compound & system & theory & remark & bond dissociation energy at 0 K [eV] \\
\hline
the gas-phase dissociation HfI(NMe2)3 → Hf(NMe2)3 + I & - & ωB97M-V//ωB97X-D3(BJ) & not checked against measurements & 4.25 \\
the gas-phase dissociation TaF3(NH2) → TaF2(NH2) + F & - & PBE0-D3(BJ)//ωB97X-D3(BJ) & not checked against measurements & 5.79 \\
vapor-phase Ga(OH)3 splitting into neutral Ga(OH)2 and OH fragments & - & CCSD(T)//ωB97X-D3(BJ) & not checked against measurements & 4.46 \\
gas-phase dissociation InMe(CF3) → In(CF3) + CH3 & - & ωB97M-V//ωB97X-D3(BJ) & not checked against measurements & 0.97 \\
gas-phase dissociation Ti(NEt2) → Ti + NEt2 & - & B2GP-PLYP-D3(BJ)//ωB97X-D3(BJ) & not checked against measurements; a ground state's spin is unsure; an electronic state is unsure & 2.73 \\
the gas-phase dissociation Htriaz → (CH3)2CHNNNH + iPr & parent molecule: 1,3-diisopropyltriazene & PBE0-D3(BJ)//ωB97X-D3(BJ) & not checked against measurements & 3.04 \\
reaction CoHCl2(g) → CoHCl(g) + Cl(g) & - & PBE0-D3(BJ)//ωB97X-D3(BJ) & not checked against measurements & 2.74 \\
gas-phase dissociation GeH2Me → GeHMe + H & - & ωB97M-V//ωB97X-D3(BJ) & not checked against measurements & 2.30 \\